BAs (F-43m), under a constant hydrostatic pressure of 4 GPa, in tension along [111], other stresses relaxed, stress and strain counted from the hydrostatic state by r2SCAN => lowest phonon frequency at 15% tensile strain (small-supercell wavevectors, translational modes excluded, negative if imaginary) 4.07 THz
InN (indium mononitride) (P63mc), wurtzite structure, in tension along [10-10], other stresses relaxed by r2SCAN => lowest phonon frequency at 16.2% tensile strain (small-supercell wavevectors, translational modes excluded, negative if imaginary) 2.06 THz